Calculations on a pair of neutral Cl and Sb atoms in vacuum (zero of energy at infinitely separated atoms, lowest electronic state obtained) with scalar-relativistic PBE0 (remark: not checked against measurements) yield a pair interaction energy at an interatomic distance of 1.2 Å of 66.41 eV, a pair interaction energy at an interatomic distance of 1.3 Å of 44.02 eV, a pair interaction energy at an interatomic distance of 1.4 Å of 28.28 eV, a pair interaction energy at an interatomic distance of 1.5 Å of 17.36 eV, a pair interaction energy at an interatomic distance of 1.6 Å of 9.903 eV and a pair interaction energy at an interatomic distance of 1.8 Å of 1.593 eV. Calculations on a pair of neutral Mo and I atoms in vacuum (zero of energy at infinitely separated atoms, lowest electronic state obtained) with scalar-relativistic LDA (remark: not checked against measurements) yield a pair interaction energy at an interatomic distance of 2.4 Å of -3.331 eV. Calculations on a pair of neutral Be and Bi atoms in vacuum (zero of energy at infinitely separated atoms, lowest electronic state obtained) with scalar-relativistic Hartree-Fock (remark: not checked against measurements; lacks spin-orbit coupling, which matters here) yield a pair interaction energy at an interatomic distance of 0.8 Å of 132.1 eV, a pair interaction energy at an interatomic distance of 0.9 Å of 85.06 eV, a pair interaction energy at an interatomic distance of 1 Å of 56.39 eV, a pair interaction energy at an interatomic distance of 1.1 Å of 38.41 eV, a pair interaction energy at an interatomic distance of 1.2 Å of 26.72 eV and a pair interaction energy at an interatomic distance of 1.3 Å of 18.87 eV. Calculations on a pair of neutral S and Ta atoms in vacuum (zero of energy at infinitely separated atoms, lowest electronic state obtained) with scalar-relativistic Hartree-Fock (remark: not checked against measurements) yield a pair interaction energy at an interatomic distance of 0.6 Å of 880.5 eV, a pair interaction energy at an interatomic distance of 0.7 Å of 520.9 eV and a pair interaction energy at an interatomic distance of 0.8 Å of 323.5 eV. Calculations on a pair of neutral Ar and Zn atoms in vacuum (zero of energy at infinitely separated atoms, lowest electronic state obtained) with scalar-relativistic Hartree-Fock (remark: not checked against measurements) yield a pair interaction energy at an interatomic distance of 1.8 Å of 4.955 eV, a pair interaction energy at an interatomic distance of 2 Å of 2.880 eV, a pair interaction energy at an interatomic distance of 2.2 Å of 1.775 eV, a pair interaction energy at an interatomic distance of 2.4 Å of 1.128 eV, a pair interaction energy at an interatomic distance of 2.6 Å of 0.725 eV and a pair interaction energy at an interatomic distance of 2.8 Å of 0.465 eV. With scalar-relativistic Hartree-Fock, we obtain for an isolated pair of neutral Mn and Ta atoms (lowest electronic state found, relative to the separate atoms) (remark: not checked against measurements) a pair interaction energy at an interatomic distance of 0.7 Å of 669.7 eV, a pair interaction energy at an interatomic distance of 0.8 Å of 373.7 eV and a pair interaction energy at an interatomic distance of 0.9 Å of 215.0 eV. Calculations on a pair of neutral He and Xe atoms in vacuum (zero of energy at infinitely separated atoms, lowest electronic state obtained) with scalar-relativistic ωB97M-V (remark: the same calculation in r2SCAN missed its lab check on noble gases' repulsion below 80 eV) yield a pair interaction energy at an interatomic distance of 1.4 Å of 10.11 eV, a pair interaction energy at an interatomic distance of 1.5 Å of 7.577 eV, a pair interaction energy at an interatomic distance of 1.6 Å of 5.647 eV, a pair interaction energy at an interatomic distance of 1.8 Å of 3.072 eV, a pair interaction energy at an interatomic distance of 2 Å of 1.625 eV and a pair interaction energy at an interatomic distance of 2.2 Å of 0.836 eV. With scalar-relativistic r²SCAN, we obtain for a pair of neutral Rb and In atoms in vacuum (zero of energy at infinitely separated atoms, lowest electronic state obtained) (remark: not checked against measurements) a pair interaction energy at an interatomic distance of 0.3 Å of 10743.3 eV, a pair interaction energy at an interatomic distance of 0.35 Å of 7332.9 eV, a pair interaction energy at an interatomic distance of 0.4 Å of 5159.6 eV, a pair interaction energy at an interatomic distance of 0.45 Å of 3637.7 eV, a pair interaction energy at an interatomic distance of 0.5 Å of 2646.0 eV and a pair interaction energy at an interatomic distance of 0.6 Å of 1514.8 eV.